{"formula": "VAs", "sg": "Cmcm, #63", "case": "neutral vanadium vacancy defect (Va_V), V-rich", "xc": "DFT (r2SCAN)", "formation energy without structural relaxation [eV]": 2.40, "change in total magnetic moment [Bohr magnetons]": 2.1}
{"formula": "CuYBaSe3", "sg": "Cmcm, #63", "case": "hydrogen interstitial defect (H_i), under the most favorable growth conditions for the defect", "xc": "r2SCAN+rVV10 with HSE06 band edges", "remark": "further charges may be stable", "formation energy for EF in the middle of the band gap [eV]": 1.89}
{"formula": "weberite-type La3TaO7", "sg": "Cmcm", "case": "neutral O vacancy, site 16h at 0.12 0.32 0.53, O-rich", "xc": "DFT (r2SCAN)", "E_f [eV]": 6.68}
{"formula": "MoZnTeO6", "sg": "P21212, #18", "case": "tellurium antisite on the molybdenum site (Te_Mo)", "xc": "hybrid DFT (HSE06)", "E(+2/0) - E_VBM [eV]": 0.96, "E_CBM - E(+2/0) [eV]": 3.17, "E(0/-2) - E_VBM [eV]": 2.76, "E_CBM - E(0/-2) [eV]": 1.37}
{"formula": "marcasite FeS2", "case": "(010) surface, S termination above Fe", "xc": "DFT (r2SCAN)", "specific surface energy [J/m²]": 1.39}
{"formula": "Ag2PSe3", "sg": "P212121", "case": "self-trapped electron", "xc": "DFT (r2SCAN)", "energy gain of the trapped state over the delocalized state [eV]": 0.08, "level depth from the CBM (E_CBM − E) [eV]": 0.73, "lattice deformation energy [eV]": 0.65, "hopping activation energy Ea [eV]": 0.08}
{"formula": "type-I clathrate Si", "sg": "Pm-3n, #223", "case": "(110) surface, 2 Si termination above 2 Si, Si and Si, from the bulk band edges", "xc": "DFT (r2SCAN)", "ionisation energy [eV]": 5.35, "measured": "Si (Fd-3m): ionisation energy 5.3 eV (single crystal, (110) face, clean reconstructed surface)"}
{"formula": "ordered Ba0.5Ca0.5Sb2", "sg": "Pm, #6", "case": "(10-2) surface, half a layer of Sb termination above Sb and CaSb and, on the other side, half a layer of Sb termination above Sb and Ba", "xc": "r2SCAN+rVV10", "mean surface energy γ [J/m²]": 0.57, "azimuthally averaged mean surface stress (tensile > 0) [N/m]": 0.7}
{"formula": "WC-type ZrTe", "case": "dilute Ba dopant", "xc": "DFT (r2SCAN)", "remark": "it replaces Zr", "solution enthalpy at the solid solubility limit [eV]": 3.60, "change in volume on solute incorporation [Å³ per solute atom]": 28.5}
{"formula": "ordered Hf0.25Zr0.75Ru", "sg": "R-3m, #166", "case": "(10-11) surface, Zr termination above Ru, Zr, Ru and Hf", "xc": "DFT (r2SCAN)", "E_vac − EF [eV]": 3.25}
{"formula": "RhLi", "sg": "P-6m2, #187", "case": "(10-10) surface, Li termination above Rh", "xc": "DFT (r2SCAN)", "E_vac − EF [eV]": 3.50}
{"formula": "Heusler MnCo2Si", "sg": "Fm-3m, #225", "xc": "DFT (r2SCAN)", "Co–Mn nearest-neighbor distance [angstrom]": 2.42, "Co–Si nearest-neighbor distance [angstrom]": 2.42}